DFT results

When ScGeTe3 (space group P2_1/m, No. 11) is calculated with r²SCAN+rVV10, the energy of formation is -0.68 eV/atom. When Ca3CoO4 (space group I-43m, No. 217) is calculated with r²SCAN, the calculated band gap is 1.43 eV. We ran r²SCAN on a (100)-oriented surface of Li4MgGa2SnO8 (space group C2/m, No. 12) and found that its surface energy is 0.88 J/m2. We ran RPBE on a (101)-oriented surface of CuAl2-type FeSn2 (slab: large) and found that its adsorption energy of H by RPBE is 0.12 eV, its adsorption energy of CO by RPBE is -1.36 eV and its adsorption energy of H less that of CO by RPBE is 1.48 eV.